[hybrid DFT (HSE06)] (100) H2V2O5 surface in No. 12, slab thickness = 6.0 Å: maximum atom-resolved spin moment = 0.842 Bohr magnetons
[DFT-PBEsol] K2NaCrH6 in No. 225, neutral interstitial chromium, calculated in a cell of 30 atoms (remark: doubtful: the cell, or its vacuum, may be too small for this result): net magnetic moment of the simulation cell (spin only) = 13.05 Bohr magnetons
[hybrid DFT (HSE06)] (110) orthorhombic Co2Si surface, slab thickness = 8.8 Å: magnetization M = 0.89 Bohr magnetons per atom
[DFT-PBEsol] double perovskite Ca2AlTaO6, fluorine substitutional on oxygen (site 1 of 3), 1-in-24 replacement: substitutional energy = 1.62 eV